DFT results

crystal, symmetry, case, method, remark, result
hexagonal tantalum nitride (TaN), "P-6m2, #187", "single additional In atom, having replaced one N by kick-out, that N pushed off its site", r2SCAN, -, In Bader charge -0.26 e; In magnetic moment 0 μ_B; defect relaxation volume 38.8 Å^3; d_min(In-N) 2.09 Å; d_min(In-Ta) 2.36 Å
reaction Pt(CH2CHCH2)2(g) + SiH3N(CH3)2(g) → PtSi(s) + 2 CH3CHCH2(g) + CH3NCH2(g) + H2(g), -, -, RPBE//rev-vdW-DF2, "this method missed its lab check, putting depositions too far uphill", "electronic contribution to the reaction energy -1.81 eV; Gibbs reaction energy at 200 °C, all gases at 1 bar each -3.32 eV; Gibbs reaction energy at 300 °C, all gases at 1 bar each -3.62 eV; Gibbs reaction energy at 400 °C, all gases at 1 bar each -3.91 eV"
"H-covered GaN(0001), with one Sc atom in the nearest like top site that isn't bonded to the site", -, "reaction H* + H* → H2(g) (recombinative desorption) at two neighbouring top atoms (Ga-H and Ga-H), H adatoms at 0.75 per surface atom, 1.05 nm² cell", r2SCAN+rVV10, not checked against measurements; includes a rearrangement after desorption, energy required to desorb the gaseous product -0.80 eV
amorphous 1:1:4 indium-gallium-zinc oxide, -, "Zn atom (bonded to 4 O; 3.26 Å from the defect) at an O vacancy holding one H (charge +1; as H on metal; the missing O was bonded to 2 In and 2 Zn; nearest metals In at 1.9 Å, Zn at 2.0 Å, Zn at 2.2 Å, In at 3.0 Å and Ga at 3.0 Å)", HSE06 on r2SCAN geometries, such values missed their lab check; a learned potential made the glass, ⁶⁷Zn quadrupolar coupling constant C_Q 39.0 MHz
Si0.5Ge0.5(100)(2×1) with two H per dimer (one on each atom), -, "etch step (*Ge)(*Si)GeF2 + HF(g) + H2O(g) → (*Ge)GeF3 + *SiH + H2O(g) (HF breaking the Ge-Si back bond, with H2O as the proton's relay; once the site has reacted with 1 HF), reactive Ge, pre-reaction bond lengths F 1.75, F 1.77, Si 2.39, Ge 2.43 Å, 2.39 Å bond broken, 1.22 nm² supercell", rev-vdW-DF2//r2SCAN+rVV10, not checked against measurements; one random arrangement of the alloy, "E_coads (both molecules before reaction, negative when bound) -0.96 eV; reaction energy ΔE_r (free reactants → free products) -0.22 eV; reaction energy from separated reactants to adsorbed products -0.43 eV; E_des of the gaseous product 0.21 eV"
tetragonal HfAl3, "I4/mmm, #139", "free-standing [001] NW (diameter 0.94 nm), Al3Ti-type (D022), 36 atoms per axial period, composition Al27Hf9, 300 K, transport along the wire", r2SCAN, not checked against measurements; partly reconstructed from the ideal cut; a lower structure may have been missed; very sensitive to the Fermi level, ballistic conductance G_b 2.01 G₀; Sharvin conductance per unit cross section G_Sh/A 0.226 ×10¹⁵ S/m²; ballistic conductance per area normalized to the bulk value 0.477; σ/σ_bulk (same constant τ) 0.136
Cu(CH3CH(CH2)CH3)* → Cu* + CH3CH(CH2)CH3* on the Al/Cu-terminated θ-CuAl2(101) surface, -, -, harmonic transition-state theory on RPBE//rev-vdW-DF2, "the surface itself rearranges; only an estimate, as no saddle converged", log10 of the reverse reaction rate per site in s⁻¹ at unit coverages and 300 °C 9.4
clean AlN(10-10) slab, -, "Si atom (in C6H16NSi; bonded to 2 H and N, and to N of the surface) of reacted SiH3(NiPr2) (split into C6H16NSi (on Al and N) and H (on Al)), adsorbate coverage of 1.08 per nm²", r2SCAN ΔSCF on r2SCAN+rVV10 geometries, not checked against measurements; other products may be lower, "Si 2p3/2 XPS chemical shift vs. the Si atom bonded to 3 H and N in the free SiH3(NiPr2) molecule 0.06 eV; ΔE_i of the Si 2p3/2 level w.r.t. Si bonded to 3 H and N in gaseous SiH3(NiPr2) 1.47 eV; ΔBE_final(Si 2p3/2) vs. gas-phase SiH3(NiPr2), Si with 3 H and N neighbours -1.41 eV"